Computed values

At the r²SCAN+rVV10 level, Cs2NpSnTe4 (space group P2/m) shows a hole mass (at 5° from a) of 0.48 m_e, a hole mass (along b) of 1.4 m_e and a hole mass (at 5° from the normal to the ab plane) of 3.6 m_e.
At the r²SCAN+rVV10 level, CuC10N3H9Cl2 (space group C2) shows an energy of formation of -0.1 eV/atom.
According to r2SCAN, Ag5Ge2O6 (space group P-31m) has a field gradient Vzz (Ge) of 1.13 ×10²¹ V/m², a field gradient's asymmetry (Ge) of 0.00, a quadrupole coupling size (Ge) of 5.37 MHz, a highest NQR line (Ge) of 0.895 MHz, a field gradient Vzz (O) of -7.78 ×10²¹ V/m² and a field gradient's asymmetry (O) of 0.23.
At the r2SCAN level, MgNi4Si6 (space group I-42m) shows a nearest neighbours (Ni–Si) of 2.24 Å and a nearest neighbours (Mg–Ni) of 2.67 Å.
According to r²SCAN+U shifted to the HSE06 gap, SrCoO3 (space group C2221) has a refractive index at 589 nm (along a) of 3.00, a refractive index at 589 nm (along b) of 3.17 and a refractive index at 589 nm (along c) of 3.39.
According to r2SCAN, SrMg3Ga2 (space group C2/m) (remark: metallic, and in good metals electrons carry most of the heat) has a bulk over shear modulus of 1.54, a longitudinal sound speed of 4.76 km/s, a transverse sound speed of 2.81 km/s, a mean sound speed of 3.11 km/s, a Debye temperature of 321 K and a minimum lattice thermal conductivity of 0.69 W/(m K).
According to r2SCAN, TiMo2Sn (space group Ama2) has a volume of 17 Å³/atom.
At the r²SCAN + spin-orbit coupling level, KZnB3O6 (space group P-1) shows a valence spin splitting of 0.00 meV, a valence spin splitting coefficient α of 0.00 eV Å, a conduction spin splitting of 0.00 meV and a conduction spin splitting coefficient α of 0.00 eV Å.
At the r²SCAN+U level, Mn2(BO3)F (space group Pnma) shows a bulk over shear modulus of 2.89, a longitudinal sound speed of 6.55 km/s, a transverse sound speed of 3.19 km/s, a mean sound speed of 3.58 km/s, a Debye temperature of 479 K and a minimum lattice thermal conductivity of 1.5 W/(m K).
At the r²SCAN+rVV10 level, ZrSnSe2 (space group R-3m) shows a field gradient Vzz (Se) of 10.0 ×10²¹ V/m² and a field gradient's asymmetry (Se) of 0.00.
At the r²SCAN+rVV10 level, Ba2US6 (space group P42/nmc) shows a field gradient Vzz (Ba) of 6.48 ×10²¹ V/m², a field gradient's asymmetry (Ba) of 0.44, a quadrupole coupling size (Ba) of 37.0 MHz and a highest NQR line (Ba) of 19.1 MHz.
At the r²SCAN+rVV10 level, Ag2SbTe2 (space group P-1) shows an elastic constant (C44) of 15.0 GPa, an elastic constant (C55) of 17.0 GPa, an elastic constant (C66) of 9.2 GPa, an elastic constant (C14) of -7.5 GPa, an elastic constant (C15) of -6.7 GPa and an elastic constant (C16) of 2.2 GPa.
According to r²SCAN+rVV10, C30H16CuN6O2 (space group P-1) has a mean electron mass of 1.70 m_e.
At the r2SCAN level, Pd2GaAl8 (space group C2/m) shows an energy of formation of -0.3 eV/atom.
According to r2SCAN, ZrAgZn11 (space group C2/m) has an elastic constant (C46) of 1.0 GPa.
At the r2SCAN level, BaCo2N2 (space group I4/mcm) shows a volume of 16 Å³/atom.